Computed values

When beryllium at the boron position neighboring aluminum at the boron position in h-boron nitride [P6_3/mmc, #194] (at the measured lattice, charge 0, spin 1/2, about C1 symmetry, nucleus: N with 3 B at 1.43 to 1.47 Å, 2.4 Å from the atom with the most spin) is calculated with r2SCAN on HSE06 geometries, the quadrupole coupling eQVzz/h of ¹⁴N is 0.58 MHz and the net spin on the atom (in its Voronoi cell) is 0.046 electrons.
When Ge on Al's site next to Sc on Al's site in wurtzite AlN [P63mc] (charge 0, spin 1/2, about C1 symmetry, nucleus: N with 2 Al at 1.84 to 1.86 Å, 1 Ge at 1.89 Å and 1 Sc at 2.08 Å, 1.89 Å from the atom with the most spin) is calculated with r2SCAN on HSE06 geometries (remark: this charge is never the stable one; the sign means little, as η is near 1), the quadrupole coupling eQVzz/h of ¹⁴N is 1.90 MHz.
When B on Si's site next to N on O's site in Si2N2O [Cmc21] (charge -1, spin 1/2, about C1 symmetry, nucleus: N with 3 Si at 1.71 to 1.74 Å, 2.72 Å from the atom with the most spin) is calculated with r2SCAN on HSE06 geometries, the quadrupole coupling eQVzz/h of ¹⁴N is -2.00 MHz and the net spin on the atom (in its Voronoi cell) is 0.040 electrons.